crystal  space group  theory  remark  effective mass of electrons [mₑ]
Ag2Sc2SSe3  C2  SG4  -  1.05
YLaNa₂Se₄  P2/m, no. 10  GGA-PBEsol  doubtful  0.52